Calculated properties

1. Mg2TeSe (001) [I-42d, #122], terminated by half a layer of Mg, with TeSe beneath, from the bulk band edges: r2SCAN+rVV10 E_vac − E_VBM 6.7 eV
2. orthorhombic silver indium sulfide (010), AgInS2-terminated, with AgInS2 beneath, from the bulk band edges: HSE06 hybrid DFT E_vac − E_VBM 6.5 eV
3. Nb8Li7O24 (001) [P1, #1], LiO-terminated, with O beneath, from the bulk band edges: r2SCAN meta-GGA E_vac − E_VBM 6.7 eV
4. HfPdF6 (01-12) [R-3, #148], F-terminated, with 2 F beneath, from the bulk band edges: HSE06 hybrid DFT E_vac − E_VBM 9.6 eV
5. NbCuO3 (001) [C2/m, #12], terminated by half a layer of Cu, with O beneath, from the bulk band edges: r2SCAN meta-GGA E_vac − E_VBM 5.8 eV
6. GeAsP (001) [P21, #4], As-terminated, with P beneath, from the bulk band edges: r2SCAN+rVV10 E_vac − E_VBM 5.5 eV
7. TiZrCa2Ge2O10 (110) [P-1, #2], O-terminated, with O, O, O and Ca2ZrTiGe2O2 beneath, from the bulk band edges: HSE06 hybrid DFT E_vac − E_VBM 8.1 eV
8. PtAsP (210) [P213, #198], As-terminated, with half a layer of Pt and P beneath, from the bulk band edges: HSE06 hybrid DFT E_vac − E_VBM 5.3 eV
9. elpasolite TbKCs2Cl6 (100), terminated by half a layer of Cs, with Cl beneath, from the bulk band edges: r2SCAN+rVV10 (remark: 4f levels left out) E_vac − E_VBM 6.5 eV
10. MoAl2O6 (110) [P42/mnm, #136], terminated by O (out of 3 O), with 2 O (out of 3 O) and Al4Mo2O6 beneath, from the bulk band edges: r2SCAN meta-GGA E_vac − E_VBM 7.7 eV
11. CsCN5 (10-2) [P21/c, #14], terminated by half a layer of N, with N beneath, from the bulk band edges: r2SCAN meta-GGA E_vac − E_VBM 5.5 eV
12. Ca4SiN4 [P21/c], (10-1) surface, ending in Si over N, from the bulk band edges: HSE06 hybrid DFT E_vac − E_VBM 4.4 eV